{"compound": "TiPtSe4", "space_group": "P2/m", "method": "PBEsol", "remark": "doubtful: it includes the strain energy of another functional's geometry", "formation energy [eV atom⁻¹]": -0.66}
{"compound": "WReTe4", "system": "sheet", "method": "PBEsol", "formation energy [eV atom⁻¹]": 0.04}
{"compound": "Y2Ni12P7", "space_group": "P-6", "method": "PBE", "formation energy [eV atom⁻¹]": -0.78}
{"compound": "AlB7As8", "space_group": "Imm2", "method": "LDA", "remark": "doubtful: it includes the strain energy of another functional's geometry", "formation energy [eV atom⁻¹]": 0.54}
{"compound": "ErFe3BC2", "space_group": "P6_3/mmc", "method": "PBE", "formation energy [eV atom⁻¹]": 0.00}
{"compound": "rock-salt zirconium(III) nitride", "method": "PBE", "formation energy [eV atom⁻¹]": -1.76, "measured": "formation enthalpy = -87 kcal/mol (298 K)"}
{"compound": "LuCrSn", "space_group": "Pnma", "method": "PBE", "formation energy [eV atom⁻¹]": -0.23}
{"compound": "ordered Hf0.5Ti0.5NbSi4", "space_group": "Amm2", "method": "MACE-MPA-0 (machine-learned potential)", "formation energy [eV atom⁻¹]": -0.50}
{"compound": "Zr2W3N5", "space_group": "I4/mmm", "method": "PET-OMat-S (machine-learned potential)", "formation energy [eV atom⁻¹]": -0.61}
{"compound": "HfSi4C5", "space_group": "I-4", "method": "revPBE+SOC", "remark": "doubtful: it includes the strain energy of another functional's geometry", "formation energy [eV atom⁻¹]": -0.15}
{"compound": "Nb2VRu3Si3", "space_group": "Amm2", "method": "SevenNet-0 (machine-learned potential)", "formation energy [eV atom⁻¹]": -0.64}
{"compound": "BaSrHfSnO6", "space_group": "P42/mmc", "method": "MACE-MPA-0 (machine-learned potential)", "formation energy [eV atom⁻¹]": -2.93}
{"compound": "Na2TaVO6", "space_group": "P4/mmm", "method": "PBE+U", "formation energy [eV atom⁻¹]": -2.63}
{"compound": "TiReSe4", "space_group": "P2_1/m", "method": "MACE-MPA-0 (machine-learned potential)", "remark": "doubtful: it includes the strain energy of another functional's geometry", "formation energy [eV atom⁻¹]": -0.67}
{"compound": "ordered Ba0.5Sr0.5RuO3", "space_group": "Pmma", "system": "Pmma site ordering, fraction of unlike pairs = 67%", "method": "MACE-MPA-0 (machine-learned potential)", "formation energy [eV atom⁻¹]": -1.88}
{"compound": "NbAg", "space_group": "Pmma", "method": "PBE", "formation energy [eV atom⁻¹]": 0.26}